| Crystal | Space group | System | Functional | Remark | Result |
|---|---|---|---|---|---|
| Hf₂Mn₃Ga | P6₃/mmc, No. 194 | lead substitutional on gallium (Pb_{Ga}), substituted fraction x = 1/6 | DFT (r2SCAN) | - | density of states within about 0.4 eV of the Fermi level 0.861 states/eV per atom |
| Y₃InO | P6₃/mmc, No. 194 | lanthanum substitutional on yttrium (La_{Y}), 5.56% La-doped | DFT-PBEsol | - | density of states within about 0.4 eV of the Fermi level 0.818 states/eV per atom |
| Co₅NiS₈ | I4̄m2, No. 119 | neutral nickel-on-sulfur antisite defect (Ni_{S}) (next to 3 Co and 1 Ni), simulation box of 28 atoms | GAM | - | density of states within about 0.4 eV of the Fermi level 0.916 states/eV per atom |
| Mn₃Fe₂Si₃ | P6₃/mcm, No. 193 | cadmium substitutional on manganese (Cd_{Mn}), substituted fraction x = 1/12 | DFT (LDA) | - | density of states within about 0.4 eV of the Fermi level 1.098 states/eV per atom; spin polarisation near the Fermi level -6.86 %; net spin moment of the cell 12.41 μB; largest spin moment on one atom 2.293 μB |
| Cu3Au-type VIr₃ | - | arsenic substitutional on iridium (As_{Ir}), 4.17% As-doped | hybrid DFT (HSE06) | - | density of states within about 0.4 eV of the Fermi level 0.409 states/eV per atom |
| niobium diboride | P3̄m1, No. 164 | - | DFT (LDA) | - | density of states within about 0.4 eV of the Fermi level 0.343 states/eV per atom |
| Fe₅Al₂ | R3̄m, No. 166 | neutral carbon interstitial (Cᵢ), simulation box of 28 atoms | hybrid DFT (HSE06) | - | density of states within about 0.4 eV of the Fermi level 0.280 states/eV per atom; spin polarisation near the Fermi level -18.22 %; net spin moment of the cell 51.86 μB; largest spin moment on one atom 2.970 μB |
| U₂RhC₂ | I4/mmm, No. 139 | boron substitutional on carbon (B_{C}), substituted fraction x = 1/10 | BEEF-vdW | - | density of states within about 0.4 eV of the Fermi level 1.454 states/eV per atom; spin polarisation near the Fermi level 61.84 %; net spin moment of the cell 10.93 μB; largest spin moment on one atom 1.205 μB |
| Nb₄CuSi | P4/mcc, No. 124 | - | DFT (r2SCAN) | - | density of states within about 0.4 eV of the Fermi level 0.823 states/eV per atom |
| Sr2TiOsO6 | Fm-3m | - | HISS | doubtful: the cells may be in different spin or electronic states, so their differences needn't come from the stated change | density of states within about 0.4 eV of the Fermi level 0.228 states/eV per atom |
| LaZr₁₅Si₈ | Imm2, No. 44 | - | DFT (LDA) | - | density of states within about 0.4 eV of the Fermi level 0.707 states/eV per atom |
| NiAs-type titanium monosulphide | - | bromine substitutional on sulfur (Br_{S}), substituted fraction x = 1/18 | DFT (LDA) | - | density of states within about 0.4 eV of the Fermi level 0.674 states/eV per atom |